compound & symmetry & method & calculated bandgap energy [eV] \\
\hline
monoclinic MnICl & C2/m, monoclinic & r2SCAN+U & 3.2 \\